compound	space group	case	method	remark	result
GeIn2Te4	R-3m	-	DFT (LDA)	without LO-TO splitting	highest Γ-point phonon frequency 161 cm-1
In3Ga3S2Se4	Cm	sheet, 2 layers	rev-vdW-DF2	-	calculated bandgap energy 1.12 eV
GeSi4C	Imm2	(010) facet, 5.5 Å film	DFT (r2SCAN)	-	electronic density of states near the Fermi level (within about 0.2 eV) 0.308 states/eV per atom
PtAuSn8	C222	(010) surface, 5.9 Å film	DFT-PBE	-	work function 4.05 eV